* Ag6AlBi in Pmm2: PBEsol (remark: doubtful: it includes the strain energy of another functional's geometry) ΔH_f 0.02 eV per atom
* nickel monosilicide in No. 65: PBE ΔH_f -0.24 eV per atom; vs experiment: NiSi (Pnma): formation enthalpy = -20.6 kcal/mol (298 K)
* Cu5In3 in No. 187: PBEsol ΔH_f 0.06 eV per atom
* ordered Hf0.75Ti0.25O2 in No. 25: LDA ΔH_f -3.80 eV per atom
* titanium orthosilicate in No. 20: PW91 (remark: doubtful: it includes the strain energy of another functional's geometry) ΔH_f -2.89 eV per atom
* KSrBr3 in P4/mbm: PBE+D3+SOC (remark: doubtful: it includes the strain energy of another functional's geometry) ΔH_f -2.35 eV per atom
* Cs3FBr2 in No. 187: LDA ΔH_f -2.39 eV per atom
* Pd4Al3Pb in No. 146: PET-MAD-S 1.6 (machine-learned potential) ΔH_f -0.66 eV per atom